Calculated properties

According to DFT-PBE, a Sb substitutional on Si in hafnium(IV) silicate (Cmmm, no. 65) (1 out of 4) (remark: doubtful: it includes the strain energy of another functional's geometry) has a substitution energy E_sub of 3.5 eV.